Relaxed structures from a DFT study of interstitial H near the interface of amorphous Al2O3 on amorphous Si3N4

They can include metastable forms and reference structures, such as a clean host or a free molecule. Learned potentials proposed many of the starting structures, and made any amorphous part.

A periodic cell (Al52HN72O78Si54, charge +1), relaxed in r2SCAN:
257
Lattice="11 0 0 0 11 0 0 0 22.616" pbc="T T T"
Si 0.842 3.151 0.009
Si 5.857 1.123 0.223
N 6.645 2.671 0.217
Si 0.908 6.218 0.238
N 4.515 4.82 0.266
N 10.735 1.898 0.431
N 0.138 10.22 0.437
O 0.038 7.53 0.538
O 0.126 4.676 0.629
Si 10.134 8.894 0.717
N 2.311 3.204 0.83
Si 5.987 4.177 0.756
Al 2.019 9.886 0.752
Al 8.759 2.363 0.943
O 8.616 0.553 1.084
Si 3.205 1.716 1.087
N 1.983 0.606 1.321
Si 3.174 4.602 1.31
N 2.219 6.026 1.252
Si 3.328 7.321 1.429
N 6.914 9.114 1.381
Si 0.315 0.628 1.524
H 10.989 4.619 1.62
N 8.776 6.042 1.643
N 6.095 0.564 1.803
N 2.499 8.681 2.027
Si 7.525 10.685 1.982
N 6.43 4.653 2.329
N 9.495 9.007 2.256
N 4.716 6.986 2.387
Si 5.873 8.337 2.533
N 4.073 1.867 2.552
Si 8.655 7.499 2.614
N 8.85 3.171 2.656
Si 8.138 4.742 2.651
N 3.692 4.474 2.99
Si 4.921 0.389 3.051
N 4.845 9.575 3.134
N 10.939 0.309 3.154
Si 5.108 5.449 3.181
N 7.106 7.47 3.359
Si 3.198 9.29 3.473
Si 9.71 10.128 3.599
N 8.107 10.784 3.634
Si 3.394 2.922 3.727
N 2.862 10.95 3.902
N 1.702 2.498 3.956
N 0.328 4.872 3.989
N 9.548 7.215 4
Si 1.347 0.831 4.067
Si 8.865 3.106 4.426
N 8.429 4.982 4.423
N 5.628 0.72 4.551
Si 10.172 5.809 4.638
Si 7.232 6.424 4.724
N 5.7 5.633 4.795
Si 0.717 3.564 4.94
Si 7.231 0.436 4.976
N 2.752 8.794 5.117
N 10.062 9.493 5.163
N 7.686 2.204 5.279
N 4.038 2.791 5.35
N 10.243 2.806 5.477
Si 9.377 7.949 5.556
Si 2.735 10.494 5.604
N 1.18 0.246 5.694
Si 4.911 1.392 5.905
N 7.679 7.46 5.994
N 10.303 6.646 6.168
N 7.218 10.303 6.335
Si 5.202 5.533 6.428
Si 10.89 10.42 6.365
N 1.496 3.759 6.479
Si 2.957 7.832 6.484
N 3.834 0.281 6.621
Si 3.169 3.452 6.685
N 4.645 7.248 6.708
Si 7.191 2.919 6.802
N 9.739 0.512 7.03
N 3.786 4.964 7.053
Si 7.209 8.659 7.083
N 6.067 1.652 7.185
Si 10.044 2.173 7.162
N 1.851 6.737 7.241
N 6.289 4.392 7.258
Si 8.368 10.696 7.545
Si 0.171 6.492 7.567
N 0.454 9.431 7.635
N 8.793 9.006 7.69
N 8.636 2.898 7.811
N 3.197 8.984 7.836
N 3.487 2.53 8.114
Si 0.88 3.925 8.122
Si 3.535 0.838 8.217
Si 4.57 8.002 8.236
Si 2.936 5.84 8.255
N 0.272 2.374 8.448
N 10.69 5.061 8.466
N 6.197 8.425 8.558
Si 10.168 8.861 8.632
Si 1.837 9.649 8.638
N 2.06 0.317 8.823
Si 6.279 1.131 8.83
Si 6.048 4.081 9.041
N 10.668 7.356 8.957
N 7.626 0.06 9.051
N 2.147 4.594 9.066
N 4.779 0.497 9.371
N 3.83 6.886 9.391
Si 8.308 3.269 9.473
N 6.72 2.569 9.577
Si 3.267 3.429 9.592
N 7.516 4.839 9.577
Si 1.191 1.535 9.673
Si 10.59 6.028 9.95
N 4.671 4.311 10.006
N 9.926 9.779 9.997
Si 6.201 8.452 10.296
N 1.613 9.145 10.273
Si 8.396 10.34 10.439
N 2.342 2.448 10.626
Al 3.077 8.121 10.703
N 9.369 3.097 10.812
N 4.707 9.117 10.848
Si 7.671 5.762 10.904
O 9.231 6.184 10.94
O 6.298 6.762 10.856
Si 4.591 10.862 10.938
N 0.278 0.842 10.968
Si 0.314 10.051 10.968
Al 4.573 5.808 11.054
O 0.736 5.928 11.058
N 7.481 9.063 11.208
Si 9.85 1.619 11.558
N 8.659 0.457 11.667
O 3.264 0.106 11.946
O 3.441 6.913 11.959
N 5.682 0.457 12.113
Al 2.646 1.766 12.309
Al 9.231 4.037 12.412
O 7.661 4.995 12.443
O 0.02 9.621 12.456
O 4.964 5.164 12.806
Al 0.94 5.817 12.762
Al 7.354 0.32 12.879
Al 7.29 8.475 12.983
O 3.978 2.779 13.079
O 9.826 2.353 13.182
O 10.556 4.743 13.267
Al 5.354 1.784 13.414
O 1.978 4.456 13.352
Al 4.709 10.269 13.376
Al 4.285 7.288 13.495
O 6.146 7.256 13.491
O 1.422 1.719 13.703
O 1.14 7.206 13.711
Al 9.929 9.732 13.72
Al 6.482 5.501 13.815
O 8.873 8.273 13.804
O 7.088 1.804 13.909
Al 0.611 3.379 13.909
Al 3.671 4.411 13.931
O 3.911 8.893 13.943
O 6.604 9.867 13.893
O 8.734 10.919 14.244
O 4.496 0.617 14.481
Al 8.793 1.731 14.817
O 3.803 6.175 14.785
O 0.252 9.864 14.923
Al 0.981 0.544 15.027
Al 0.867 8.2 15.024
O 7.852 5.977 15.09
O 5.943 4.287 15.161
Al 8.81 7.425 15.399
O 8.737 3.438 15.489
Al 7.451 10.267 15.549
O 10.49 1.275 15.693
O 0.539 3.591 15.692
O 3.37 3.684 15.661
O 10.52 7.386 15.971
O 2.329 0.153 16.081
Al 4.251 0.273 16.188
Al 7.453 4.577 16.182
Al 3.092 6.764 16.248
O 2.184 8.278 16.199
O 8.092 8.774 16.328
O 8.149 0.873 16.414
Al 4.932 3.466 16.497
O 6.019 10.682 16.468
Al 10.052 3.58 16.648
O 1.751 5.685 16.65
Al 1.961 3.927 16.696
O 4.873 1.767 16.898
Al 0.157 6.296 17.212
Al 2.312 9.742 17.218
Al 9.884 0.807 17.323
Al 6.613 1.313 17.292
O 6.822 3.191 17.36
O 9.773 5.188 17.375
O 6.788 5.677 17.579
O 3.953 10.123 17.583
O 4.13 6.835 17.669
O 9.576 2.48 17.957
O 4.545 4.16 18.095
O 9.531 10.198 18.053
Al 5.828 6.969 18.242
Al 8.188 8.946 18.209
O 0.464 0.798 18.334
O 1.489 3.397 18.324
O 6.349 8.603 18.305
O 1.304 9.299 18.551
Al 5.409 10.108 18.598
Al 6.308 4.311 18.737
O 6.701 0.394 18.845
O 8.977 7.443 18.806
O 0.776 6.448 18.859
Al 9.189 5.75 19.345
Al 3.624 6.216 19.295
Al 10.933 10.303 19.262
Al 1.482 1.874 19.369
Al 9.2 3.132 19.518
O 7.906 4.455 19.606
O 3.262 1.788 19.691
Al 4.012 3.37 19.65
Al 1.262 7.911 19.744
O 10.335 4.437 19.768
O 5.328 6.17 19.856
Al 1.081 4.775 19.965
O 2.925 4.78 19.977
O 3.016 7.703 20.021
O 7.996 9.434 20.085
O 4.511 10.152 20.14
O 5.695 3.42 20.196
Al 7.885 0.28 20.294
O 8.12 2.075 20.387
O 10.866 8.784 20.399
O 9.784 0.251 20.453
Al 9.21 8.171 20.585
O 1.397 0.542 20.693
Al 3.339 0.348 20.953
O 1.022 3.174 21
O 9.073 6.445 21.065
Al 7.225 3.41 21.209
Al 4.093 8.702 21.169
O 1.048 6.074 21.279
O 5.894 8.092 21.477
Al 10.932 0.496 21.7
O 6.751 0.05 21.788
Al 5.297 6.329 21.836
O 2.877 9.775 21.881
O 6.806 5.264 22.194
Al 7.061 9.228 22.17
O 8.813 3.78 22.284
O 8.881 8.759 22.276
N 4.209 1.205 22.399
Al 8.611 5.532 22.498
O 3.883 7.431 22.481

A periodic cell (Al52HN72O78Si54, charge -1), relaxed in r2SCAN:
257
Lattice="11 0 0 0 11 0 0 0 22.616" pbc="T T T"
Si 5.88 1.128 0.217
N 6.639 2.681 0.196
Si 0.776 6.267 0.162
N 4.521 4.814 0.264
N 10.778 1.927 0.411
O 0.465 7.948 0.429
N 0.018 10.333 0.404
H 10.442 6.004 0.707
Si 10.166 8.928 0.686
Al 1.838 9.696 0.692
N 2.388 3.091 0.806
Si 5.996 4.174 0.751
Al 8.855 2.398 0.96
O 8.632 0.596 1.108
Si 3.22 1.601 1.098
N 2.148 5.973 1.179
N 1.989 0.484 1.27
Si 3.131 4.57 1.262
Si 3.259 7.263 1.423
N 6.919 9.121 1.373
Si 0.328 0.645 1.492
N 8.605 6.09 1.696
N 6.131 0.593 1.813
Si 7.545 10.701 1.97
N 2.483 8.64 2.056
N 9.522 8.992 2.25
N 6.392 4.613 2.353
N 4.685 6.977 2.377
Si 5.825 8.354 2.508
N 4.053 1.811 2.579
Si 8.573 7.547 2.617
N 8.84 3.188 2.685
Si 8.097 4.749 2.672
Si 4.965 0.39 3.037
N 3.661 4.454 2.966
N 10.927 0.33 3.138
N 4.814 9.604 3.107
Si 5.073 5.439 3.165
N 7.04 7.554 3.407
Si 3.167 9.31 3.45
Si 9.721 10.13 3.581
N 8.111 10.772 3.636
Si 3.37 2.91 3.71
N 2.788 10.944 3.913
N 1.676 2.511 3.969
N 9.434 7.226 4.035
Si 1.308 0.846 4.075
N 0.343 4.944 4.112
Si 8.853 3.121 4.435
N 8.398 4.983 4.456
N 5.627 0.703 4.563
Si 10.124 5.837 4.667
Si 7.207 6.46 4.723
N 5.674 5.644 4.79
Si 7.236 0.43 4.971
Si 0.703 3.587 4.963
N 2.748 8.807 5.127
N 10.048 9.509 5.169
N 7.679 2.199 5.291
N 4.024 2.784 5.347
N 10.23 2.808 5.493
Si 9.326 7.981 5.575
Si 2.698 10.505 5.596
N 1.15 0.278 5.72
Si 4.896 1.383 5.901
N 7.634 7.465 6.032
N 10.259 6.696 6.194
N 7.206 10.312 6.349
Si 5.187 5.537 6.418
Si 10.869 10.433 6.372
N 1.492 3.74 6.504
Si 2.946 7.845 6.486
N 3.809 0.282 6.625
Si 3.163 3.446 6.686
N 4.626 7.25 6.725
Si 7.173 2.917 6.802
N 9.722 0.519 7.055
N 3.775 4.963 7.054
Si 7.183 8.673 7.1
N 6.044 1.653 7.194
Si 10.028 2.182 7.165
N 1.838 6.744 7.241
N 6.271 4.392 7.263
Si 0.156 6.513 7.564
N 0.435 9.447 7.647
Si 8.35 10.706 7.558
N 8.771 9.017 7.709
N 8.616 2.901 7.82
N 3.18 8.986 7.857
N 3.482 2.535 8.127
Si 0.869 3.933 8.128
Si 3.522 0.842 8.22
Si 2.924 5.844 8.249
Si 4.55 8.004 8.249
N 0.249 2.387 8.467
N 10.68 5.076 8.463
N 6.174 8.439 8.574
Si 10.152 8.871 8.639
Si 1.821 9.659 8.647
N 2.047 0.327 8.834
Si 6.258 1.137 8.836
Si 6.029 4.085 9.04
N 10.667 7.372 8.963
N 7.606 0.068 9.064
N 2.135 4.605 9.074
N 4.763 0.5 9.382
N 3.814 6.886 9.4
Si 8.287 3.274 9.478
N 6.699 2.575 9.585
Si 3.251 3.438 9.597
N 7.495 4.845 9.584
Si 1.175 1.546 9.678
Si 10.577 6.042 9.946
N 4.657 4.317 10.016
N 9.907 9.781 10.012
Si 6.18 8.463 10.307
N 1.597 9.156 10.284
Si 8.377 10.347 10.448
N 2.321 2.463 10.633
Al 3.061 8.126 10.709
N 9.347 3.105 10.817
Si 7.66 5.771 10.908
O 9.213 6.212 10.927
O 6.286 6.771 10.863
N 4.686 9.123 10.854
N 0.259 0.851 10.969
Si 0.298 10.062 10.976
Si 4.571 10.868 10.952
Al 4.565 5.816 11.059
O 0.723 5.946 11.054
N 7.46 9.074 11.217
Si 9.835 1.628 11.561
N 8.641 0.468 11.671
O 3.241 0.125 11.939
O 3.43 6.917 11.962
N 5.665 0.464 12.127
Al 2.64 1.781 12.314
Al 9.216 4.033 12.426
O 7.658 5.007 12.445
O 0.008 9.644 12.468
O 4.97 5.186 12.814
Al 0.938 5.837 12.756
Al 7.342 0.336 12.89
Al 7.279 8.491 12.995
O 3.977 2.799 13.056
O 9.822 2.36 13.177
O 10.556 4.754 13.243
O 1.981 4.474 13.329
Al 5.341 1.803 13.43
Al 4.722 10.288 13.413
Al 4.276 7.297 13.5
O 6.141 7.27 13.505
O 1.421 1.734 13.713
O 1.141 7.234 13.693
Al 9.922 9.75 13.739
Al 6.495 5.515 13.843
O 8.865 8.296 13.797
O 7.078 1.821 13.907
Al 0.613 3.398 13.894
Al 3.674 4.434 13.923
O 3.905 8.908 13.922
O 6.597 9.884 13.902
O 8.727 10.938 14.251
O 4.475 0.646 14.492
Al 8.78 1.736 14.84
O 3.763 6.198 14.78
O 0.244 9.883 14.936
Al 0.883 8.221 15.022
Al 0.983 0.564 15.062
O 7.879 5.991 15.075
O 5.985 4.317 15.172
Al 8.807 7.447 15.398
O 8.744 3.431 15.48
O 3.43 3.728 15.621
Al 7.442 10.289 15.574
O 10.487 1.316 15.705
O 0.56 3.66 15.655
O 10.523 7.37 15.909
O 2.34 0.128 16.073
Al 4.236 0.315 16.219
Al 7.508 4.61 16.219
O 2.2 8.286 16.192
Al 3.104 6.771 16.282
O 8.078 8.788 16.322
O 8.145 0.884 16.428
O 6.001 10.73 16.445
Al 4.971 3.526 16.531
Al 10.083 3.521 16.63
Al 2.018 3.898 16.66
O 1.79 5.68 16.796
O 4.871 1.818 16.907
Al 0.125 6.267 17.154
Al 6.604 1.342 17.316
O 9.749 5.138 17.312
Al 2.309 9.735 17.271
Al 9.899 0.779 17.354
O 6.818 3.226 17.381
O 6.788 5.698 17.552
O 4.194 6.826 17.639
O 3.948 10.181 17.624
O 9.612 2.458 17.969
O 1.756 3.067 18.11
O 4.528 4.22 18.129
O 9.502 10.181 18.071
O 0.498 0.692 18.25
Al 8.155 8.967 18.24
Al 5.872 6.996 18.262
O 6.326 8.654 18.303
O 1.326 9.218 18.582
Al 5.385 10.127 18.664
Al 6.353 4.39 18.794
O 0.279 6.624 18.82
O 6.686 0.413 18.861
O 8.772 7.435 18.853
Al 3.664 6.084 19.239
Al 1.575 1.744 19.293
Al 9.469 5.818 19.32
Al 10.988 10.269 19.284
Al 9.245 3.152 19.526
Al 4.004 3.286 19.627
O 8.008 4.5 19.597
O 3.359 1.65 19.721
O 10.489 4.364 19.758
O 5.376 6.112 19.829
Al 1.182 7.809 19.84
O 3.042 7.603 19.911
O 2.853 4.703 20.003
O 5.712 3.43 20.184
O 7.954 9.466 20.171
O 4.517 10.069 20.192
Al 7.903 0.324 20.317
O 9.783 0.318 20.398
O 8.13 2.122 20.4
O 10.79 8.827 20.387
Al 1.076 4.705 20.488
O 1.389 0.321 20.572
Al 9.173 8.156 20.584
O 1.149 2.781 20.825
Al 3.329 0.237 20.988
O 9.196 6.422 21.058
O 1.092 6.47 21.136
Al 4.03 8.596 21.144
Al 7.264 3.474 21.227
O 5.897 8.04 21.482
Al 10.952 0.54 21.633
O 6.779 0.064 21.803
Al 5.321 6.304 21.86
O 2.816 9.663 21.871
Al 7.061 9.215 22.129
O 6.848 5.251 22.198
O 8.861 3.804 22.349
O 0.618 4.556 22.27
O 8.88 8.65 22.314
N 4.231 1.099 22.421
Si 0.99 3.018 22.488
Al 8.759 5.565 22.543
O 3.878 7.382 22.485

A periodic cell (Al52HN72O78Si54, charge -1), relaxed in r2SCAN:
257
Lattice="11 0 0 0 11 0 0 0 22.616" pbc="T T T"
Si 0.855 6.215 0.138
Si 5.825 1.141 0.232
N 6.602 2.677 0.21
O 0.106 4.739 0.187
N 4.523 4.837 0.278
N 10.728 1.908 0.41
O 10.996 7.546 0.484
N 0.08 10.197 0.473
N 2.27 3.212 0.773
Si 5.991 4.181 0.775
Si 9.99 8.857 0.762
Al 1.944 9.855 0.756
H 8.681 7.647 0.923
Al 8.818 2.33 0.968
O 8.591 0.549 1.09
Si 3.151 1.724 1.081
N 2.187 6.032 1.163
N 1.958 0.585 1.327
Si 3.133 4.608 1.276
Si 3.304 7.305 1.423
N 6.835 9.194 1.376
Si 0.289 0.626 1.52
N 6.075 0.613 1.826
N 8.889 5.719 1.776
N 2.492 8.671 2.033
Si 7.498 10.711 2.005
N 6.404 4.577 2.377
N 4.691 6.98 2.397
Si 8.725 7.389 2.432
N 9.519 9.056 2.357
Si 5.877 8.328 2.521
N 4.026 1.872 2.554
N 8.795 2.992 2.748
Si 8.129 4.573 2.725
N 3.653 4.488 2.978
Si 4.893 0.399 3.055
N 10.918 0.365 3.173
Si 5.096 5.438 3.174
N 7.141 7.395 3.219
N 4.849 9.566 3.165
Si 3.197 9.281 3.468
Si 9.694 10.174 3.615
Si 3.372 2.94 3.724
N 8.081 10.815 3.659
N 9.516 7.142 3.947
N 2.85 10.942 3.904
N 1.703 2.494 4.002
Si 1.336 0.835 4.068
N 0.384 4.88 4.121
Si 8.876 3.021 4.481
N 8.433 4.895 4.485
N 5.604 0.73 4.563
Si 10.144 5.758 4.645
Si 7.271 6.426 4.642
N 5.713 5.652 4.786
Si 7.205 0.433 4.994
Si 0.72 3.542 4.998
N 2.739 8.791 5.121
N 10.037 9.499 5.174
N 7.689 2.157 5.35
N 4.038 2.808 5.358
N 10.257 2.753 5.533
Si 9.377 7.932 5.451
Si 2.721 10.49 5.599
N 1.165 0.233 5.699
Si 4.894 1.402 5.913
N 7.668 7.506 5.912
N 10.263 6.663 6.166
Si 5.212 5.536 6.413
N 7.199 10.31 6.363
Si 10.877 10.406 6.372
N 1.507 3.724 6.533
Si 2.946 7.826 6.48
N 3.812 0.287 6.627
Si 3.178 3.45 6.703
N 4.632 7.245 6.705
Si 7.185 2.907 6.834
N 9.739 0.487 7.085
N 3.799 4.963 7.066
Si 7.216 8.653 7.059
N 6.036 1.658 7.215
Si 10.04 2.148 7.203
N 1.84 6.727 7.24
N 6.293 4.392 7.274
Si 0.148 6.495 7.549
N 0.449 9.415 7.637
Si 8.349 10.688 7.576
N 3.19 8.977 7.84
N 8.747 9.006 7.755
N 8.629 2.875 7.851
N 3.491 2.528 8.138
Si 0.879 3.918 8.149
Si 3.526 0.834 8.224
Si 4.564 7.996 8.229
Si 2.93 5.837 8.254
N 0.26 2.373 8.499
N 10.688 5.062 8.468
N 6.192 8.409 8.548
Si 10.153 8.856 8.629
Si 1.829 9.641 8.637
N 2.052 0.311 8.834
Si 6.262 1.131 8.848
Si 6.044 4.081 9.049
N 10.667 7.356 8.956
N 7.614 0.073 9.082
N 2.148 4.598 9.088
N 4.767 0.484 9.382
N 3.828 6.883 9.391
Si 8.295 3.25 9.503
N 6.7 2.567 9.604
Si 3.267 3.43 9.607
N 7.517 4.825 9.597
Si 1.195 1.528 9.695
Si 10.589 6.033 9.948
N 4.671 4.311 10.02
N 9.938 9.786 9.995
Si 6.209 8.441 10.282
N 1.62 9.137 10.276
Si 8.402 10.33 10.442
N 2.347 2.445 10.645
Al 3.086 8.116 10.7
N 9.357 3.076 10.841
Si 7.679 5.755 10.916
O 9.229 6.201 10.939
O 6.303 6.753 10.859
N 4.72 9.105 10.851
Si 4.596 10.848 10.945
N 0.291 0.83 10.994
Si 0.321 10.038 10.97
Al 4.58 5.81 11.054
O 0.728 5.932 11.067
N 7.492 9.044 11.198
Si 9.859 1.6 11.576
N 8.676 0.429 11.687
O 3.27 0.095 11.944
O 3.447 6.908 11.959
N 5.691 0.449 12.116
Al 2.668 1.754 12.318
Al 9.234 4.006 12.446
O 0.021 9.58 12.447
O 7.678 4.986 12.455
O 4.982 5.174 12.813
Al 0.95 5.817 12.769
Al 7.362 0.312 12.887
Al 7.315 8.465 12.975
O 4 2.781 13.076
O 9.846 2.328 13.195
O 2.001 4.457 13.342
O 10.576 4.723 13.266
Al 5.363 1.774 13.426
Al 4.74 10.255 13.388
Al 4.313 7.271 13.489
O 6.174 7.25 13.492
O 1.451 1.704 13.708
O 1.147 7.204 13.723
Al 9.951 9.729 13.724
Al 6.508 5.498 13.836
O 8.894 8.271 13.802
O 7.098 1.788 13.916
Al 0.645 3.365 13.9
Al 3.691 4.415 13.937
O 3.936 8.877 13.93
O 6.628 9.857 13.88
O 8.754 10.911 14.26
O 4.48 0.609 14.469
Al 8.813 1.709 14.843
O 3.826 6.178 14.786
O 0.288 9.874 14.905
Al 0.899 8.211 15.037
Al 1.011 0.546 15.056
O 7.887 5.974 15.08
O 5.987 4.293 15.168
Al 8.84 7.42 15.401
O 8.758 3.412 15.473
Al 7.481 10.268 15.551
O 10.51 1.266 15.71
O 0.589 3.541 15.67
O 3.409 3.695 15.655
O 10.542 7.421 15.975
O 2.355 0.141 16.106
Al 4.275 0.277 16.193
Al 7.515 4.585 16.208
Al 3.1 6.765 16.248
O 2.221 8.297 16.202
O 8.107 8.768 16.319
O 8.18 0.875 16.441
O 6.04 10.721 16.397
Al 4.971 3.487 16.509
Al 10.095 3.553 16.619
O 1.746 5.683 16.56
Al 1.989 3.935 16.685
O 4.89 1.785 16.876
O 9.789 5.168 17.241
Al 0.158 6.275 17.185
Al 6.621 1.322 17.287
Al 2.354 9.735 17.272
Al 9.927 0.81 17.359
O 6.836 3.21 17.378
O 6.8 5.686 17.558
O 4.005 10.137 17.594
O 4.147 6.815 17.655
O 9.62 2.501 17.969
O 9.611 10.169 18.008
O 4.541 4.161 18.103
Al 5.848 6.982 18.216
Al 8.22 8.955 18.193
O 0.506 0.81 18.342
O 1.494 3.439 18.31
O 6.347 8.618 18.262
O 1.38 9.283 18.616
Al 5.414 10.104 18.666
O 6.667 0.414 18.832
Al 6.296 4.358 18.767
O 0.861 6.446 18.78
O 8.952 7.428 18.84
Al 3.671 6.208 19.303
Al 10.995 10.293 19.27
Al 1.459 1.917 19.43
Al 9.211 3.182 19.519
Al 9.12 5.818 19.53
O 7.895 4.495 19.639
O 3.248 1.786 19.703
Al 4.011 3.359 19.668
O 10.323 4.538 19.754
O 5.396 6.14 19.82
Al 1.096 4.826 19.908
Al 1.282 7.825 19.858
O 2.944 4.786 19.997
O 3.102 7.709 20.002
O 7.996 9.488 19.956
O 5.693 3.423 20.201
O 4.501 10.162 20.18
Al 7.89 0.301 20.276
O 8.1 2.095 20.316
O 9.79 0.28 20.411
O 10.856 8.783 20.368
Al 9.185 8.262 20.608
O 1.379 0.517 20.709
O 1.003 3.142 20.89
Al 3.295 0.334 20.98
O 1.124 6.332 21.141
Al 7.22 3.389 21.225
O 9.045 6.525 21.19
Al 4.095 8.699 21.19
O 5.929 8.108 21.449
Al 10.897 0.46 21.716
O 6.726 0.086 21.766
Al 5.355 6.343 21.881
O 2.837 9.74 21.891
O 8.801 3.692 22.237
O 8.857 9.1 22.156
Al 7.021 9.29 22.204
O 6.852 5.273 22.263
N 4.175 1.193 22.411
O 3.947 7.45 22.507
Si 0.772 3.241 22.559
Al 8.747 5.437 22.607
